{"formula": "Si", "case": "Cl interstitial defect (Cl_i), total spin moment of 0 μB in the +1 charge state and 1 μB in the 0 charge state", "xc": "DD-r2SCAN", "remark": "from an extrapolated curve; such barriers missed their lab check, and real ones can be far lower", "ΔE_b for electron capture, q = +1 (classical, from potential energy curves along the configuration coordinate) [eV]": 0.11}
{"formula": "Hf in place of Al at the 180° domain wall on (21-30) in wurtzite AlN", "case": "an IDB* with a kink every 2½ cells, whose step moves those kinks, charge +1, one defect per 123 Å² of wall", "xc": "r2SCAN+rVV10", "remark": "not checked against measurements; uncorrected for its images' field, which can attract the wall", "barrier to the wall stepping through the defect in the more favourable direction [eV]": 1.060, "energy barrier for the DW to step through the point defect, hard direction of motion [eV]": 1.067, "maximum cumulative energy rise as the domain wall passes the defect, easier direction [eV]": 1.558, "ΔE_barrier for the DW to pass the defect, overall, harder direction [eV]": 1.558}
{"formula": "gaseous Sb(SiH3)", "case": "name: (silyl)antimony", "xc": "binary-encounter-Bethe (BEB) theory on Hartree-Fock orbitals with an ωB97M-V threshold", "remark": "not checked against measurements", "total electron-impact ionization cross section at 10 eV [Å²]": 0.697, "total electron-impact ionization cross section at 12 eV [Å²]": 1.84, "total electron-impact ionization cross section at 15 eV [Å²]": 3.52, "total electron-impact ionization cross section at 20 eV [Å²]": 5.99, "total electron-impact ionization cross section at 30 eV [Å²]": 8.78, "total electron-impact ionization cross section at 50 eV [Å²]": 10.0}
{"formula": "amorphous Si3N4 film surface with NH2 and NH site densities of 4.3 and 4.3 nm⁻², respectively", "case": "reaction [C2H3O2]* + Hf(MeCp)2Me(OMe) → Me* + [C2H3O2]Hf(MeCp)2(OMe) (Hf(MeCp)2Me(OMe) = methoxo(methyl)bis(methylcyclopentadienyl)hafnium) at a full inhibitor layer of acetic acid (bound by AcOH + NH2* → C2H3O2* + NH3; 4.3 per nm²), less one molecule per cell,, 1.16 nm² surface unit cell", "xc": "r2SCAN+rVV10", "remark": "not checked against measurements; an unconfirmed saddle; its edge-sharing tetrahedra may be unusually reactive; one patch of a glass that a learned potential made; the slab has a lower form", "apparent activation energy relative to the separated reactants [eV]": 1.18, "activation barrier relative to the adsorbed state [eV]": 2.25}
{"formula": "abstraction reaction SiH2Cl2 + H → SiHCl2 + H2 in the gas phase", "xc": "transition-state theory with Eckart tunneling on ωB97M-V//ωB97X-D3(BJ)", "log₁₀ of the second-order rate constant (cm³ molecule⁻¹ s⁻¹) in the infinite-pressure limit at 100 °C": -12.3, "log₁₀ of the second-order rate constant (cm³ molecule⁻¹ s⁻¹) in the infinite-pressure limit at 200 °C": -11.8, "log₁₀ of the second-order rate constant (cm³ molecule⁻¹ s⁻¹) in the infinite-pressure limit at 300 °C": -11.5, "log₁₀ of the second-order rate constant (cm³ molecule⁻¹ s⁻¹) in the infinite-pressure limit at 400 °C": -11.2}
{"formula": "first transition state (TS1) for HF2⁻ attack on In(OH)F(H2O)-OIn(OH)2(H2O) (a cluster representing In2O3) leading to In–O bond rupture in water", "case": "3 further explicit waters, etchant at 1 mol/L, a path on which the metal first binds the new group; at this point: In-F forms and In-O breaks", "xc": "ωB97M-V/SMD//B3LYP-D4", "Wiberg bond index of the In–O bond to the leaving group": 0.40, "IAO net charge q(In) of the central atom [e]": 1.61, "IAO charge on the leaving O [e]": -0.90, "Wiberg bond index of the forming In–F bond": 0.16}
{"formula": "SiO2/Si(001)", "case": "Si atom (bonded to 4 O at 1.57 to 1.85 Å; 0.0 Å from the defect's centre; 3.4 Å into the amorphous SiO2 from the interface) at a Si dangling bond (backed by three O) (charge +1; 3.4 Å into the amorphous SiO2 from the interface) in a stack", "xc": "DFT-HSE06", "remark": "one small model of the interface", "IAO-derived net atomic charge q(Si) in the ground state [e]": 1.84}
{"formula": "am-InGaZnO4", "case": "24 Ga atoms, pristine structure from quench run 3", "xc": "DFT-r2SCAN", "remark": "such values missed their lab check; a learned potential made the glass", "mean absolute ⁷¹Ga NQCC (C_Q) over all Ga nuclei [MHz]": 16.3, "site-averaged magnitude of the ⁷¹Ga NMR quadrupolar coupling C_Q (20 sites with 4 O in the first coordination shell) [MHz]": 16.5, "site-averaged magnitude of the ⁷¹Ga NMR quadrupolar coupling C_Q (4 sites with 5 O in the first coordination shell) [MHz]": 15.7}